Simulation summary

tetragonal Ti8FeAg3 (P4/mmm, #123) by r²SCAN => volume 16.3 Å^3/atom
monoclinic Y6Ge3TeS2 (C2/m, #12) by r2SCAN+rVV10 => volume 24.8 Å^3/atom
monoclinic LiPaICl4 (C2/m, #12) by r2SCAN+rVV10 => volume 29.4 Å^3/atom
Na2PaPuSe4 (P2/m) by r2SCAN+rVV10 => volume 26.1 Å^3/atom